Computed values

compound & system & method & remark & result \\
\hline
the reaction cyclo[C(O)CCHCHCHCHCHCH]* → cyclo[C(O)CCCHCHCHCHCH]* + H* on Cu(111) & - & rev-vdW-DF2 & not checked against measurements & reaction energy at infinite separation of the adsorbed species 0.66 eV \\
thermally driven ALD of TiSi2 on the silicon-terminated (021) plane of its C49 polymorph (cell edges b > c > a), dosing TiCl4 and then Si2H6 & doses: 10 Pa for 2 s then 100 Pa for 10 s, with 5 s purges & a mean-field microkinetic model on optB88-vdW//rev-vdW-DF2 (worse than guessing on published processes) & this model missed its lab check; some by-products' volatility is assumed; no growth of TiSi2; that may be false, as this functional puts deposition too far uphill & net GPC (Si, 100 °C) 0.00 atoms/nm²; net GPC (Ti, 100 °C) 0.00 atoms/nm²; net GPC (Si, 200 °C) 0.026 atoms/nm²; net GPC (Ti, 200 °C) 0.013 atoms/nm² \\
wurtzite Al0.75Sc0.25N with O on 6.25% of the anion sites and compensating vacancies on 2.08% of the cation sites & (0001) film at +2% biaxial strain, one quasi-random Al35Sc12N45O3 cell & r²SCAN & not checked against measurements & static dielectric constant perpendicular to c at fixed strain 9.22; c-axis static dielectric constant, strain-clamped 12.45 \\
3C-SiC (F-43m) containing 3.0×10²¹ cm⁻³ of substitutional Bi_Si (6.25% of the Si sublattice) & neutral dopants on a regular lattice, r2SCAN cell of the dopant-free crystal, SOC off & TASK on r²SCAN geometries & not checked against measurements & E_F − E_C (undoped host with the same number of electrons in jellium) 1.040 eV \\
glassy SiO2 of low density & reaction Si-O + HF → Si-F + H-O of one molecule with one Si-O bond, attack on the Si of an SiO4 unit at one 1.62 Å bond chosen for a low saddle point, leaving O shared by 2 Si with a bridging angle of 129° & r²SCAN+rVV10 & barely checked against measurements; the glass is a bond-switching model; probably about 0.2 eV too low, to judge by coupled cluster on molecules; the attacked bond doesn't fully break & E_TS (vs. free gas + empty glass) 0.35 eV; activation energy relative to the molecule's lowest-energy state next to the bond 0.72 eV \\
gaseous NbO(OH) & name: hydroxooxoniobium & r²SCAN-D4//ωB97X-D3(BJ) & the singlet is spin-contaminated, so the true gap is probably about twice this & singlet–triplet electronic energy gap (E_S − E_T) 0.18 eV \\
(100)-oriented orthorhombic Hf0.5Zr0.5O2 on amorphous Al2O3 & Al atom (bonded to 1 H at 1.69 Å and 4 O at 1.84 to 1.92 Å; bonded to the added H; 3.6 Å into the amorphous Al2O3 from the interface) at interstitial H (charge -1; 2.3 Å into the amorphous Al2O3 from the interface) in a stack & PBEsol ΔSCF on HSE06 geometries & atoms' shifts narrowly missed their lab check; one small model of the interface; the alloy is an ordered stand-in; includes a wider rearrangement of the stack; atoms move off their sites; the frozen core made Al's shifts 12% off in test molecules & Al 2p binding energy shift relative to the average inside the defect-free amorphous Al2O3 -0.52 eV; initial-state Al 2p CLS vs. the mean line of the defect-free a-Al2O3 interior -0.27 eV; final-state relaxation component of the aluminum 2p photoemission shift from the average line inside the amorphous Al2O3 before the defect is introduced -0.25 eV \\
Ni_1 on monolayer MoS2 & - & HSE06+D3(BJ)//r²SCAN+rVV10 & the same calculation in r2SCAN+rVV10 missed its lab check on metal adatoms; D3's coefficients switch near this geometry & adatom adsorption energy, E_ads = E(slab+atom) − E(slab) − E(atom) -2.423 eV \\